We ran DFT-HSE06 on ordered Mg$_{0.5}$Zn$_{0.5}$Sb$_{2}$ in Pc and found that its theoretical band gap E$_{g}$ is 1.33 eV. When Ge$_{2}$S$_{3}$ in P6$_{3}$/mmc is calculated with DFT-r2SCAN, the transparency bandwidth above the lowest plasmon energy is 0.66 eV, the hyperbolic bandwidth is 0.52 eV, the CIELAB chroma is 8, the CIE 1976 lightness (L*) is 62, the a* (redness/greenness) is -2 and the b* value is -7. When Li$_{4}$Au$_{2}$Te$_{3}$ (lithium gold telluride) in P$\bar{3}$m1 is calculated with r2SCAN+D4, the elastic shear modulus is 13 GPa and the elastic modulus (E) is 36 GPa. We ran DFT-r2SCAN on the (110) surface of Sc$_{5}$Ta$_{2}$B$_{12}$ (scandium tantalum boride) in Immm and found that its E$_{surf}$ is 2.83 J/m2. We ran r2SCAN+rVV10 on Rb$_{2}$MgBr$_{4}$ (rubidium magnesium bromide) in I4/mmm and found that its ΔH$_{f}$ is -1.89 eV per atom. When KSc$_{2}$InS$_{4}$ (potassium scandium indium sulfide) in P2/m is calculated with TASK, the theoretical direct–fundamental bandgap difference (TASK) is 0.11 eV. We ran DFT-r2SCAN on gadolinium tungstate in Pbcn and found that its ΔH$_{f}$ is -2.81 eV per atom. Experiment gives Gd2W3O12 (C2/c) a formation enthalpy of -4607 kJ/mol (298 K). We ran DFT-r2SCAN on intermetallic LaAg$_{8}$Sn$_{4}$ in I4/mcm and found that its volume is 21.6 Å³ per atom. When the (110) surface of Zn$_{7}$(CN$_{2}$)$_{6}$(OH)F in Cm is calculated with r2SCAN+rVV10 (remark: may be polar), the E$_{surf}$ is 0.80 J/m2. We ran revTPSS on intermetallic Fe$_{3}$Rh in I4/mmm and found that its ΔH$_{f}$ is 0.06 eV per atom. When the (21$\bar{2}$) surface of Mg$_{8}$Ni$_{3}$Mn$_{2}$O$_{13}$ (magnesium nickel manganese oxide) in P$\bar{1}$ is calculated with r2SCAN+U, the E$_{surf}$ is 1.03 J/m2. When intermetallic Cs$_{3}$YBi$_{2}$ in Ibam is calculated with DFT-HSE06, the theoretical band gap E$_{g}$ is 0.86 eV. We ran DFT-r2SCAN on NiPt2Sn4 in R-3m and found that its elastic shear modulus is 43 GPa and its elastic modulus (E) is 116 GPa. We ran Boltzmann equation in r2SCAN on 2H-copper scandium oxide (temperature: 300) and found that its ⟨Γ/ω⟩ (phonon BTE, r2SCAN, 300 K) is 1.40 % and its r2SCAN BTE coherent share of κ$_{lat}$ at room temperature is 0.90 %. When the (116) surface of TaW$_{2}$B (tantalum tungsten boride) in I4$_{1}$/amd is calculated with DFT-r2SCAN, the WF is 4.51 eV. When CsSr2I5 in I4/mcm is calculated with DFT-HSE06, the theoretical band gap E$_{g}$ is 4.48 eV. We ran DFT-r2SCAN on TbVB4 in Pbam (remark: 4f moments left out) and found that its magnetic moment per atom is 0.00 μB/atom. When CoRh$_{3}$O$_{6}$ (cobalt rhodium oxide) in R3 is calculated with DFT-r2SCAN, the elastic shear modulus is 123 GPa and the elastic modulus (E) is 318 GPa. When RaNiO3 in P63/mmc is calculated with DFT-r2SCAN, the volume is 13.2 Å³ per atom. We ran DFT-r2SCAN on palladous bromide in Pnnm and found that its bulk elastic modulus is 13 GPa. We ran DFT-r2SCAN on Ta3Nb3Sn2 in Amm2 and found that its volume is 18.7 Å³ per atom. We ran r2SCAN+U on Na$_{2}$PbNiO$_{4}$ (sodium lead nickel oxide) in C2/c and found that its elastic shear modulus is 67 GPa and its elastic modulus (E) is 168 GPa. When ordered Ga$_{0.75}$Al$_{0.25}$Sb in P$\bar{4}$3m is calculated with r2SCAN+rVV10, the ρ is 5.24 g/cm3, the signed distance to the hull of all other phases (positive above) is 2 meV/atom and the cohesive energy (E$_{coh}$) is 3.21 eV per atom. We ran AMSET without the carriers' screening of phonons (r2SCAN's bands fitted to HSE06's, with spin-orbit coupling) on intermetallic KBaBi in Pnma (temperature: 600, bands: hse06, carriers: electrons, doping: 19) and found that its n-type carrier mobility at 600 K computed with AMSET is 83 cm² V⁻¹ s⁻¹, its μ$_{e}$ (AMSET, 600 K, second-best axis) is 87 cm² V⁻¹ s⁻¹, its POP share of the total electron scattering rate at 600 K (pure crystal) is 99 %, its Fröhlich scattering rate for electrons in the pristine material at 600 K is 136.0 per ps, its electron mobility at n = 10¹⁹ cm⁻³ and 600 K (AMSET) is 66 cm² V⁻¹ s⁻¹ and its electrical conductivity at an electron concentration of 10¹⁹ cm⁻³ and 600 K (AMSET) is 105 S/cm. We ran DFT-r2SCAN on Ba$_{3}$CoN$_{3}$ (barium cobalt nitride) in P6$_{3}$/m and found that its ΔH$_{f}$ is -0.62 eV per atom. We ran DFT-r2SCAN on YCrWO$_{6}$ (yttrium chromium tungsten oxide) in P312 and found that its theoretical band gap E$_{g}$ is 2.19 eV. We ran strained cells' levels (r2SCAN, without spin-orbit coupling) on MgTe$_{9}$ (magnesium telluride) in C2 (temperature: 600, bands: hse06, carriers: holes, doping: 19) and found that its hole deformation potential is 2.0 eV. When MgSi$_{2}$As$_{2}$Br$_{2}$ in R$\bar{3}$m is calculated with r2SCAN+rVV10, the bulk elastic modulus is 30 GPa. We ran DFT-r2SCAN on Fe$_{7}$GaTe$_{8}$ (iron gallium telluride) in C2 and found that its volume is 26.9 Å³ per atom. We ran DFT-r2SCAN on the (111) surface of Tl$_{2}$Ta$_{3}$NbO$_{11}$ (thallium tantalum niobium oxide) in C2/c and found that its E$_{surf}$ is 0.87 J/m2. When the (110) surface of Ta$_{2}$VN$_{5}$ (tantalum vanadium nitride) in Cmcm is calculated with DFT-r2SCAN, the valence band maximum below the vacuum level is 5.78 eV. We ran HSE06+D3 on Sn(BF4)2 in I-4 and found that its magnetic moment per atom is 0.00 μB/atom.